bare Mo(110) as against amorphous SiO2 with 4.1 × 10¹⁴ OH/cm², initial uptake of Mo(C6H6)2 after the inhibitor acetylacetone (enol) (100 Pa; a full layer wherever it stays), precursor at 10 Pa | transition-state theory on optB88-vdW//r2SCAN+rVV10 (no better than guessing on published processes) (remark: r2SCAN+rVV10 missed its lab check on sticking probabilities; first steps on ideal surfaces, not a film's selectivity; one patch of a glass that a learned potential made; the limits are for a further step that takes 1 s or no time; the slab has a lower form; this approach missed its lab check on selectivity; uptake on Mo(110) is rough; uptake on SiO2 may be too low) | lower limit of the common logarithm of the Mo(110)-to-SiO2 uptake-rate ratio at 150 °C: -21.5 | lower limit of the common logarithm of the Mo(110)-to-SiO2 uptake-rate ratio at 250 °C: -17.1 | lower limit of the common logarithm of the Mo(110)-to-SiO2 uptake-rate ratio at 350 °C: -13.9 | upper limit of the log10 uptake-rate ratio Mo(110)/SiO2 at 150 °C: -18.1 | upper limit of the log10 uptake-rate ratio Mo(110)/SiO2 at 250 °C: -11.4 | upper limit of the log10 uptake-rate ratio Mo(110)/SiO2 at 350 °C: -6.8